DFT results

Task: estimate the r2SCAN meta-GGA result for PuNiAs (space group P63/mmc).
Answer: Pu 6d PDOS at EF (states/eV/Pu atom) 0.18, Pu 5f PDOS at EF (states/eV/Pu atom) 0.66, Ni 3d PDOS at EF (states/eV/Ni atom) 0.11, As 4s PDOS at EF (states/eV/As atom) 0.001 and As 4p PDOS at EF (states/eV/As atom) 0.076

Q: What does r2SCAN meta-GGA give for Mg3In (space group P63/mmc)?
A: The In 5s PDOS at EF (states/eV/In atom) is 0.088 and the In 5p PDOS at EF (states/eV/In atom) is 0.62.

Task: estimate the r2SCAN meta-GGA result for HfNbB4 (space group Immm).
Answer: Hf 5d PDOS at EF (states/eV/Hf atom) 0.27, Nb 4d PDOS at EF (states/eV/Nb atom) 0.78 and B 2p PDOS at EF (states/eV/B atom) 0.081

Q: What does r2SCAN meta-GGA give for SrMg4Pt (space group Pmma)?
A: The Sr 4d PDOS at EF (states/eV/Sr atom) is 0.94 and the Pt 5d PDOS at EF (states/eV/Pt atom) is 0.15.

Task: estimate the r2SCAN meta-GGA result for hexagonal Cu3P.
Answer: Cu 3d PDOS at EF (states/eV/Cu atom) 0.031 and P 3p PDOS at EF (states/eV/P atom) 0.13

Q: What does r2SCAN meta-GGA give for NiAs-type CrSb?
A: The Cr 3d PDOS at EF (states/eV/Cr atom) is 0.52, the Sb 5s PDOS at EF (states/eV/Sb atom) is 0.051 and the Sb 5p PDOS at EF (states/eV/Sb atom) is 0.19.

Task: estimate the r2SCAN meta-GGA result for MnAs2 (space group C2/m).
Answer: Mn 3d PDOS at EF (states/eV/Mn atom) 0.47, As 4s PDOS at EF (states/eV/As atom) 0.021 and As 4p PDOS at EF (states/eV/As atom) 0.24

Task: estimate the r2SCAN meta-GGA result for ZrTi2Rh4As4 (space group Pm).
Answer: Zr 4d PDOS at EF (states/eV/Zr atom) 0.62, Ti 3d PDOS at EF (states/eV/Ti atom) 1.36, Rh 4d PDOS at EF (states/eV/Rh atom) 0.71, As 4s PDOS at EF (states/eV/As atom) 0.020 and As 4p PDOS at EF (states/eV/As atom) 0.27